Calculated properties

At the TASK on r2SCAN geometries level, R3m InGaZnO<sub>4</sub> with 11.1% of the In atoms replaced by V (1.4×10²¹ cm⁻³) (layered Ga/Zn ordering, periodically repeated neutral impurities of C<sub>s</sub> symmetry, r2SCAN lattice of the pure host crystal, spin-orbit coupling not included) (remark: not checked against measurements; another form is close in energy, and other methods may prefer it; the relaxation didn't fully converge) shows a computed average energy of the lowest majority-spin dopant band in the gap above the VB edge of 1.64 eV, a computed lowest majority-spin in-gap impurity band, lower edge relative to the valence band maximum of 1.59 eV, a computed upper edge of the lowest majority-spin in-gap impurity band above the VBM of 1.70 eV, an occupation of the lowest in-gap majority-spin impurity band of 100 %, a V character of the lowest majority spin in-gap impurity band of 87 % and a vanadium-neighbour weight of the lowest majority-spin impurity band in the gap of 7 %.
At the r²SCAN level, GaN (hexagonal, P63mc) with 6.25% Sn occupancy on the N site (2.7×10²¹ cm⁻³) (periodic dopants in charge state q = 0, undoped lattice parameters from r2SCAN, w/o SOC) (remark: not checked against measurements) shows a computed average energy of the lowest majority-spin dopant band in the gap above the VB edge of 0.81 eV, a computed lowest majority-spin in-gap impurity band, lower edge relative to the valence band maximum of 0.17 eV, a computed upper edge of the lowest majority-spin in-gap impurity band above the VBM of 1.20 eV, an occupation of the lowest in-gap majority-spin impurity band of 100 %, a Sn character of the lowest majority spin in-gap impurity band of 35 % and a tin-neighbour weight of the lowest majority-spin impurity band in the gap of 30 %.
At the TASK on r2SCAN geometries level, cubic BN (F-43m) with a 1.56% Si fraction on the N sublattice (1.3×10²¹ cm⁻³) (periodic doping, neutral charge state, lattice vectors held at pristine r2SCAN values, 3m symmetry at the dopant, SOC off) (remark: not checked against measurements; another form is close in energy, and other methods may prefer it) shows a computed average energy of the lowest majority-spin dopant band in the gap above the VB edge of 1.34 eV, a computed lowest majority-spin in-gap impurity band, lower edge relative to the valence band maximum of 1.11 eV, a computed upper edge of the lowest majority-spin in-gap impurity band above the VBM of 1.68 eV, an occupation of the lowest in-gap majority-spin impurity band of 100 %, a Si character of the lowest majority spin in-gap impurity band of 25 % and a silicon-neighbour weight of the lowest majority-spin impurity band in the gap of 31 %.
At the LAK on r2SCAN geometries level, ZnO (hexagonal, P63mc) with 2.78% Mn occupancy on the Zn site (1.2×10²¹ cm⁻³) (periodic dopants in charge state q = 0, undoped lattice parameters from r2SCAN, w/o SOC) (remark: not checked against measurements) shows a computed average energy of the lowest majority-spin dopant band in the gap above the VB edge of 0.11 eV, a computed lowest majority-spin in-gap impurity band, lower edge relative to the valence band maximum of 0.07 eV, a computed upper edge of the lowest majority-spin in-gap impurity band above the VBM of 0.15 eV, an occupation of the lowest in-gap majority-spin impurity band of 100 %, a Mn character of the lowest majority spin in-gap impurity band of 66 % and a manganese-neighbour weight of the lowest majority-spin impurity band in the gap of 16 %.
According to HSE06 on r2SCAN geometries, InAlP2 (P-4m2) with C on 12.5% of the In sites (1.4×10²¹ cm⁻³) (ordered alloy, periodic array of neutral dopants, at the undoped r2SCAN lattice, site symmetry m, no spin-orbit coupling) (remark: not checked against measurements; another form is close in energy, and other methods may prefer it) has a computed average energy of the lowest majority-spin dopant band in the gap above the VB edge of 0.31 eV, a computed lowest majority-spin in-gap impurity band, lower edge relative to the valence band maximum of 0.19 eV, a computed upper edge of the lowest majority-spin in-gap impurity band above the VBM of 0.39 eV, an occupation of the lowest in-gap majority-spin impurity band of 100 %, a C character of the lowest majority spin in-gap impurity band of 28 % and a carbon-neighbour weight of the lowest majority-spin impurity band in the gap of 35 %.